Calculated properties

We ran AMSET without the carriers' screening of phonons (r²SCAN's bands fitted to HSE06's, with spin-orbit coupling) on orthorhombic bismuth selenide in Pnma, orthorhombic and found that its hole mobility at 600 K (AMSET) is 3 cm²/(V s), its p-type PF_max (AMSET, 600 K) is 7.1 μW/(cm K²), its Seebeck coefficient calculated with AMSET at 600 K and a hole concentration of 10¹⁹ cm⁻³ is 489 μV/K, its ZT_max (p-type, T = 600 K, κph assumed) is 0.33, its μh (AMSET, 600 K, second-best axis) is 4 cm²/(V s) and its inverse hole lifetime due to polar phonons in the impurity-free crystal at 600 K is 324.2 per ps.

When AgMg2GaS4 (silver magnesium gallium sulfide) in Pmn21, orthorhombic (temperature: 600, bands: hse06, carriers: holes, doping: 19) is calculated with AMSET without the carriers' screening of phonons (r²SCAN's bands fitted to HSE06's, with spin-orbit coupling), the hole mobility at 600 K (AMSET) is 1 cm²/(V s), the μh (AMSET, 600 K, second-best axis) is 1 cm²/(V s), the Fröhlich scattering fraction for holes in the impurity-free crystal at 600 K is 88 %, the inverse hole lifetime due to polar phonons in the impurity-free crystal at 600 K is 465.1 per ps, the μh (p = 10¹⁹ cm⁻³, 600 K, AMSET) is 1 cm²/(V s) and the AMSET-predicted p-type electrical conductivity at a carrier density of 10¹⁹ cm⁻³ and T = 600 K is 1 S/cm.

We ran AMSET without the carriers' screening of phonons (r²SCAN's bands fitted to HSE06's, with spin-orbit coupling) on HgZnS2 (mercury zinc sulfide) in R3m, rhombohedral and found that its hole mobility at 600 K (AMSET) is 8 cm²/(V s), its p-type PF_max (AMSET, 600 K) is 8.6 μW/(cm K²), its Seebeck coefficient calculated with AMSET at 600 K and a hole concentration of 10¹⁹ cm⁻³ is 446 μV/K, its ZT_max (p-type, T = 600 K, κph assumed) is 0.39, its μh (AMSET, 600 K, second-best axis) is 10 cm²/(V s) and its inverse hole lifetime due to polar phonons in the impurity-free crystal at 600 K is 273.0 per ps.

When Pb2SeS in R-3m, rhombohedral is calculated with AMSET without the carriers' screening of phonons (r²SCAN's bands fitted to HSE06's, with spin-orbit coupling), the hole mobility at 600 K (AMSET) is 117 cm²/(V s), the p-type PF_max (AMSET, 600 K) is 10.6 μW/(cm K²), the Seebeck coefficient calculated with AMSET at 600 K and a hole concentration of 10¹⁹ cm⁻³ is 223 μV/K, the ZT_max (p-type, T = 600 K, κph assumed) is 0.43, the μh (AMSET, 600 K, second-best axis) is 121 cm²/(V s) and the inverse hole lifetime due to polar phonons in the impurity-free crystal at 600 K is 107.0 per ps.

When NaTl3Te2 in C2/m is calculated with AMSET without the carriers' screening of phonons (r²SCAN's bands fitted to HSE06's, with spin-orbit coupling), the hole mobility at 600 K (AMSET) is 18 cm²/(V s), the p-type PF_max (AMSET, 600 K) is 5.1 μW/(cm K²), the Seebeck coefficient calculated with AMSET at 600 K and a hole concentration of 10¹⁹ cm⁻³ is 334 μV/K, the ZT_max (p-type, T = 600 K, κph assumed) is 0.27, the μh (AMSET, 600 K, second-best axis) is 13 cm²/(V s) and the inverse hole lifetime due to polar phonons in the impurity-free crystal at 600 K is 198.2 per ps.

We ran AMSET without the carriers' screening of phonons (r²SCAN's bands fitted to HSE06's, with spin-orbit coupling) on Mg3CdSe4 (magnesium cadmium selenide) in P-43m, cubic and found that its hole mobility at 600 K (AMSET) is 5 cm²/(V s), its p-type PF_max (AMSET, 600 K) is 7.6 μW/(cm K²), its Seebeck coefficient calculated with AMSET at 600 K and a hole concentration of 10¹⁹ cm⁻³ is 481 μV/K, its ZT_max (p-type, T = 600 K, κph assumed) is 0.34, its μh (AMSET, 600 K, second-best axis) is 5 cm²/(V s) and its inverse hole lifetime due to polar phonons in the impurity-free crystal at 600 K is 272.1 per ps.

When Cu2BeSnTe4 (copper beryllium tin telluride) in I-4, tetragonal is calculated with AMSET without the carriers' screening of phonons (r²SCAN's bands fitted to HSE06's, with spin-orbit coupling), the hole mobility at 600 K (AMSET) is 168 cm²/(V s), the Seebeck coefficient calculated with AMSET at 600 K and a hole concentration of 10¹⁹ cm⁻³ is 343 μV/K, the μh (AMSET, 600 K, second-best axis) is 161 cm²/(V s), the inverse hole lifetime due to polar phonons in the impurity-free crystal at 600 K is 20.6 per ps, the Fröhlich scattering fraction for holes in the impurity-free crystal at 600 K is 85 % and the best-to-worst-axis S²σ ratio at 600 K from AMSET, at the hole concentration that maximises the best-axis S²σ is 1.0.

We ran AMSET without the carriers' screening of phonons (r²SCAN's bands fitted to HSE06's, with spin-orbit coupling) on cadmium tetraphosphide (CdP4) in P21/c, monoclinic and found that its hole mobility at 600 K (AMSET) is 40 cm²/(V s), its p-type PF_max (AMSET, 600 K) is 21.1 μW/(cm K²), its Seebeck coefficient calculated with AMSET at 600 K and a hole concentration of 10¹⁹ cm⁻³ is 281 μV/K, its ZT_max (p-type, T = 600 K, κph assumed) is 0.43, its μh (AMSET, 600 K, second-best axis) is 29 cm²/(V s) and its inverse hole lifetime due to polar phonons in the impurity-free crystal at 600 K is 136.5 per ps.

When CdZn3Se4 (cadmium zinc selenide) in Pmn21, orthorhombic (temperature: 600, bands: hse06, carriers: holes, doping: 19) is calculated with AMSET without the carriers' screening of phonons (r²SCAN's bands fitted to HSE06's, without spin-orbit coupling), the hole mobility at 600 K (AMSET) is 8 cm²/(V s), the μh (AMSET, 600 K, second-best axis) is 8 cm²/(V s), the Fröhlich scattering fraction for holes in the impurity-free crystal at 600 K is 95 %, the inverse hole lifetime due to polar phonons in the impurity-free crystal at 600 K is 204.7 per ps, the μh (p = 10¹⁹ cm⁻³, 600 K, AMSET) is 7 cm²/(V s) and the AMSET-predicted p-type electrical conductivity at a carrier density of 10¹⁹ cm⁻³ and T = 600 K is 11 S/cm.

We ran AMSET without the carriers' screening of phonons (r²SCAN's bands fitted to HSE06's, with spin-orbit coupling) on CdInPSe in R3m, rhombohedral and found that its hole mobility at 600 K (AMSET) is 25 cm²/(V s), its p-type PF_max (AMSET, 600 K) is 19.5 μW/(cm K²), its Seebeck coefficient calculated with AMSET at 600 K and a hole concentration of 10¹⁹ cm⁻³ is 402 μV/K, its ZT_max (p-type, T = 600 K, κph assumed) is 0.62, its μh (AMSET, 600 K, second-best axis) is 29 cm²/(V s) and its inverse hole lifetime due to polar phonons in the impurity-free crystal at 600 K is 98.3 per ps.

When Li2InAlTe4 (lithium indium aluminum telluride) in I-4, tetragonal is calculated with AMSET without the carriers' screening of phonons (r²SCAN's bands fitted to HSE06's, with spin-orbit coupling), the hole mobility at 600 K (AMSET) is 15 cm²/(V s), the p-type PF_max (AMSET, 600 K) is 10.5 μW/(cm K²), the Seebeck coefficient calculated with AMSET at 600 K and a hole concentration of 10¹⁹ cm⁻³ is 408 μV/K, the ZT_max (p-type, T = 600 K, κph assumed) is 0.45, the μh (AMSET, 600 K, second-best axis) is 14 cm²/(V s) and the inverse hole lifetime due to polar phonons in the impurity-free crystal at 600 K is 149.8 per ps.

When chalcopyrite BeGeP2 is calculated with AMSET without the carriers' screening of phonons (r²SCAN's bands fitted to HSE06's, with spin-orbit coupling), the hole mobility at 600 K (AMSET) is 152 cm²/(V s), the p-type PF_max (AMSET, 600 K) is 62.2 μW/(cm K²), the Seebeck coefficient calculated with AMSET at 600 K and a hole concentration of 10¹⁹ cm⁻³ is 420 μV/K, the ZT_max (p-type, T = 600 K, κph assumed) is 1.52, the μh (AMSET, 600 K, second-best axis) is 155 cm²/(V s) and the inverse hole lifetime due to polar phonons in the impurity-free crystal at 600 K is 22.5 per ps.

We ran AMSET without the carriers' screening of phonons (r²SCAN's bands fitted to HSE06's, with spin-orbit coupling) on chalcopyrite cadmium silicon arsenide and found that its hole mobility at 600 K (AMSET) is 92 cm²/(V s), its p-type PF_max (AMSET, 600 K) is 26.7 μW/(cm K²), its Seebeck coefficient calculated with AMSET at 600 K and a hole concentration of 10¹⁹ cm⁻³ is 325 μV/K, its ZT_max (p-type, T = 600 K, κph assumed) is 0.69, its μh (AMSET, 600 K, second-best axis) is 78 cm²/(V s) and its inverse hole lifetime due to polar phonons in the impurity-free crystal at 600 K is 42.7 per ps.

When Rb2Mg2S3 (rubidium magnesium sulfide) in C2/m, monoclinic is calculated with AMSET without the carriers' screening of phonons (r²SCAN's bands fitted to HSE06's, with spin-orbit coupling), the hole mobility at 600 K (AMSET) is 0.0 cm²/(V s), the p-type PF_max (AMSET, 600 K) is 1.3 μW/(cm K²), the Seebeck coefficient calculated with AMSET at 600 K and a hole concentration of 10¹⁹ cm⁻³ is 537 μV/K, the ZT_max (p-type, T = 600 K, κph assumed) is 0.07, the μh (AMSET, 600 K, second-best axis) is 0.0 cm²/(V s) and the inverse hole lifetime due to polar phonons in the impurity-free crystal at 600 K is 1673.9 per ps.

When Ag2Ga2Te3S in C2 is calculated with AMSET without the carriers' screening of phonons (r²SCAN's bands fitted to HSE06's, with spin-orbit coupling), the hole mobility at 600 K (AMSET) is 33 cm²/(V s), the p-type PF_max (AMSET, 600 K) is 10.8 μW/(cm K²), the Seebeck coefficient calculated with AMSET at 600 K and a hole concentration of 10¹⁹ cm⁻³ is 340 μV/K, the ZT_max (p-type, T = 600 K, κph assumed) is 0.43, the μh (AMSET, 600 K, second-best axis) is 26 cm²/(V s) and the inverse hole lifetime due to polar phonons in the impurity-free crystal at 600 K is 81.4 per ps.

We ran AMSET without the carriers' screening of phonons (r²SCAN's bands fitted to HSE06's, with spin-orbit coupling) on Ca9Sn3O2 (calcium tin oxide) in P-3m1, trigonal and found that its hole mobility at 600 K (AMSET) is 9 cm²/(V s), its p-type PF_max (AMSET, 600 K) is 10.4 μW/(cm K²), its Seebeck coefficient calculated with AMSET at 600 K and a hole concentration of 10¹⁹ cm⁻³ is 431 μV/K, its ZT_max (p-type, T = 600 K, κph assumed) is 0.43, its μh (AMSET, 600 K, second-best axis) is 8 cm²/(V s) and its inverse hole lifetime due to polar phonons in the impurity-free crystal at 600 K is 136.9 per ps.